Task: estimate the HSE06 result for a Sr-for-Al substitution in cubic InAl₃As₄ (space group P4̄3m, #215) (ordered phase of the alloy) (remark: not checked against measurements).
Answer: trap level Et − Ev (0/-1) 0.46 eV and trap depth Ec − Et (0/-1) 1.69 eV

Task: estimate the HSE06 result for F on O's site next to Y on Ge's site in α-quartz GeO2 (space group P3121) (in its lowest form at each charge) (remark: not checked against measurements).
Answer: trap level Et − Ev (0/-2) 5.12 eV, pressure coefficient of ε(0/-2) − EV 11 meV/GPa and shift per unit pressure of the (0/-2) trap depth measured from the conduction band edge, EC − ET 45 meV/GPa

Task: estimate the HSE06 result for N on O's site in Cu2O (space group Pn-3m) (net spin 2 μB at charge +1 and 1 μB at charge 0).
Answer: trap level Et − Ev (+1/0) 0.01 eV and trap depth Ec − Et (+1/0) 2.02 eV

Q: What does DD-RSH-CAM give for a Nb-for-Zn substitution in orthorhombic MgZnO₂ (space group Pmc2₁, #26) (ordered phase of the alloy) (remark: less sure for a partly filled d or f shell; the host's gap may be too wide)?
A: The trap level Et − Ev (+3/+2) is 3.38 eV, the trap depth Ec − Et (+3/+2) is 2.35 eV, the trap level Et − Ev (+2/+1) is 4.47 eV and the trap depth Ec − Et (+2/+1) is 1.26 eV.

Task: estimate the HISS result for Hf on Ga's site next to a vacancy of Ga in beta-Ga2O3 (space group C2/m) (on the Ga site with 4 O neighbours at a mean 1.84 Å and the Ga site with 4 O neighbours at a mean 1.84 Å, net spin 1 μB at charge -1 and 0 μB at charge -2, in a metastable form at charge -2) (remark: it has rearranged away from the named sites; one charge is never the lowest (negative U); this method missed its lab check).
Answer: trap level Et − Ev (-1/-2) 2.88 eV and trap depth Ec − Et (-1/-2) 2.51 eV

Task: estimate the dielectric-dependent range-separated hybrid r²SCAN result for the cross-layer S_SeV_Se complex in suspended monolayer 2H-WSe₂ (remark: such values missed their lab check).
Answer: trap level Et − Ev (0/-1) 1.97 eV, trap depth Ec − Et (0/-1) 0.61 eV and absolute (0/-1) transition level (vacuum level = 0) -3.80 eV

Task: estimate the dielectric-dependent range-separated hybrid r²SCAN result for substitutional defect La_Mo in an unsupported 2H-MoTe₂ sheet one monolayer thick (remark: a charge is only barely stable; such values missed their lab check).
Answer: trap level Et − Ev (+1/0) 0.07 eV, trap depth Ec − Et (+1/0) 1.83 eV and absolute (+1/0) transition level (vacuum level = 0) -5.33 eV

Q: What does DD-r²SCAN give for a Ti-for-Al substitution in zincblende aluminum arsenide (total magnetic moment 0 μB for q = +1 and 1 μB for q = 0)?
A: The trap level Et − Ev (+1/0) is 0.82 eV and the trap depth Ec − Et (+1/0) is 1.53 eV.